RuWO5 (Amm2) | GGA-PBEsol | lowest Γ-point phonon frequency excluding acoustic modes (imaginary reported as negative) 64.13 cm⁻¹